DFT results

r2SCAN+rVV10 gives an unsupported 8-cation-layer ZrO2 (011) slab cleaved from the monoclinic P21/c phase (H2O coverage of 4 per 38 Å² on each side) (remark: not checked against measurements) a mean bond distance from surface O to its 3 nearest-neighbor cations of 2.10 Å, a Bader partial charge averaged over surface oxygen atoms bridging 3 cations of -1.31 e, an avg. M–OH bond length (surface OH, bound to 1 cation) of 2.11 Å, an avg. OH Bader charge (at the surface, bound to 1 cation) of -0.69 e, a mean surface M–(μ_2-OH) distance of 2.13 Å and a mean Bader charge q_B of surface OH species shared by 2 metal centres of -0.68 e. r2SCAN+rVV10 gives a substrate-free Hf0.5Zr0.5O2 film 2 cation layers thick, cut parallel to the (101) plane of the tetragonal P42/nmc crystal (indexing cell: 3.6 × 3.6 × 5.2 Å, cation order: alternating Hf/Zr planes, adsorbates: none) (remark: not checked against measurements) a mean d(M–O_3c) on the lower-E_vac face of 2.22 Å, an avg. O Bader charge (bound to 3 cations, lower-E_vac face) of -1.35 e, a mean d(M–O_4c) on the lower-E_vac face of 2.19 Å and an avg. O Bader charge (bound to 4 cations, lower-E_vac face) of -1.32 e. r2SCAN+rVV10 gives a substrate-free HfO2 film 2 cation layers thick, cut parallel to the (101) plane of the tetragonal P42/nmc crystal (indexed with a = 3.6 Å, b = 3.6 Å, c = 5.2 Å, coverage of 4 H2O per 45 Å² on each surface) (remark: not checked against measurements; it may have no barrier to the lower form; only metastable) a mean bond distance from surface O to its 3 nearest-neighbor cations of 2.10 Å, a Bader partial charge averaged over surface oxygen atoms bridging 3 cations of -1.29 e, a mean bond distance from surface O to its 4 nearest-neighbor cations of 2.24 Å, a Bader partial charge averaged over surface oxygen atoms bridging 4 cations of -1.34 e, an avg. M–OH bond length (surface OH, bound to 1 cation) of 2.09 Å and an avg. OH Bader charge (at the surface, bound to 1 cation) of -0.69 e.